Formula  Case  Functional  Remark  Result
dissociation of adsorbed SiHCl3 into adsorbed SiCl3 and H on Mo(111)  -  RPBE//rev-vdW-DF2  it probably has a faster way to split; the saddle is mainly another motion than the bond's breaking; further bonds break past the saddle; the reactant is unbound in this method, so this means little  reaction barrier measured from the adsorbed reactant 0.05 eV
the reaction Ru(tmm)(CO)3* → Ru(CH2C(CH)CH2)(CO)3* + H* on Al-terminated RuAl(100)  tmm: trimethylenemethane  rev-vdW-DF2  this method missed its lab check  reaction barrier measured from the adsorbed reactant 1.29 eV; ETS relative to the gas-phase reactant -0.24 eV
reaction Ir(acac)3* → Ir(CH3C(O)CC(CH3)O)(acac)2* + H* on Ir(111) precovered with 5.0 O per nm²  1.61 nm² cell, acac: acetylacetonate  optB88-vdW//rev-vdW-DF2  the same calculation in rev-vdW-DF2 missed its lab check on clean surfaces' barriers  reaction barrier measured from the adsorbed reactant 0.87 eV; change in transition-state energy from the clean surface, with both energies relative to the gas 0.71 eV
reaction Rh(acac)(CO)2* → Rh(CH3C(O)CHC(CH2)O)(CO)2* + H* on Rh(111) precovered with 10.2 O per nm²  1.57 nm² cell, acac: acetylacetonate  r²SCAN+rVV10//rev-vdW-DF2  the same calculation in rev-vdW-DF2 missed its lab check on clean surfaces' barriers; the slab's lower magnetic state isn't used  reaction barrier measured from the adsorbed reactant 1.55 eV; ETS relative to the gas-phase reactant 0.15 eV
dissociation of adsorbed CHC(O)CHCC(C)CC into adsorbed CCC(C)CCHC(C)O and H on Ru(10-11)  -  RPBE//rev-vdW-DF2  -  reaction barrier measured from the adsorbed reactant 0.36 eV
reaction Mo(N(CH3)2)4* → Mo(CH3NCH2)(N(CH3)2)3* + H* on Mo/N-terminated β-Mo2N(001)  -  RPBE//rev-vdW-DF2  -  reaction barrier measured from the adsorbed reactant 0.73 eV; ETS relative to the gas-phase reactant 0.26 eV
loss of the N(CH3)2 ligand from adsorbed Al(N(CH3)2)(Cp) to form surface-bound Al(Cp) and N(CH3)2 species on Al/Sc-terminated Al3Sc(111)  -  optB88-vdW//rev-vdW-DF2  the same calculation in rev-vdW-DF2 missed its lab check  reaction barrier measured from the adsorbed reactant 0.73 eV
SiH3I* → SiH2I* + H* on Ni/Si-terminated NiSi(111)  -  rev-vdW-DF2  this method missed its lab check; DFT didn't follow the whole path  reaction barrier measured from the adsorbed reactant 0.20 eV; ETS relative to the gas-phase reactant -0.34 eV